Simulation summary

[vdW-DF2] Sn(NMe2)4 adsorbed on bare Pd(111), coverage 0.95 per nm², intact (remark: partly dissociated, with a bond stretched by over 18%): shortest Sn_ads–Pd_surf bond distance = 2.82 angstrom